PBEsol+D3(BJ) gives monoclinic Ge2CSn3Si2 (Cm, No. 8) (remark: doubtful: it includes the strain energy of another functional's geometry) a ΔE_mix vs. Cm Ge3Sn3Si2 and Cm C3Sn3Si2 of 44.62 meV/atom.
DFT-r2SCAN gives monoclinic CdAs2(001) (P2_1/c, No. 14) (4.1 Å film) an E_vac − E_VBM of 5.29 eV.
v2-sregTM predicts that monoclinic SnIrSe4 (C2/m, No. 12) has a mean density of states in a window of roughly ±0.2 eV centred on EF of 0.635 states/eV per atom.
DFT-HSE06 gives triclinic ZnBa2Si2SO6 (P1, No. 1) (far pair) a lattice parameter a of 7.027 Å, a b-axis lattice constant of 7.035 Å, a lattice constant c of 8.811 Å and a minimum S–S separation of 4.029 Å.
DFT-PBEsol gives a (010) surface slab of Pt2W (about 8 Å thick, with Au for the outermost Pt) a mean nearest-neighbour (NN) spacing of 2.712 Å, an out-of-plane distance between the outermost atoms of 6.083 Å and a substituent–host NN distance in the slab of 2.723 Å.
HISS predicts that trigonal Ca2SCl2 (P-3m1, No. 164) has a hole conductivity effective mass (directional harmonic mean) of 1.006 m0.
DFT-HSE06 gives rhombohedral Hf5N4 (R-3m, No. 166) a mean density of states in a window of roughly ±0.4 eV centred on EF of 0.352 states/eV per atom.
SevenNet-l3i5 (machine-learned potential) gives hexagonal GaTa4GeC2(11-20) (P-6m2, No. 187) (6.3 Å film) a surface energy of 2.09 J m⁻².